First-principles data

- Pb$_3$S$_2$Se (Cmmm, No. 65), $\mathrm{In_{Pb}}$ defect (site 2 of 4), In doping level: 8.33%: PBE a 6.098 Å, unit cell dimension b 18.20 Å, c 6.036 Å, mean distance between the dopant and its 6 nearest neighbours 2.978 Å, relative change in mean atomic volume -0.704 %
- Ti4NbN5 (Immm), O substituting for N (site 3 of 3), 10% O: PBE density of states within about 0.4 eV of the Fermi energy 0.438 states/eV per atom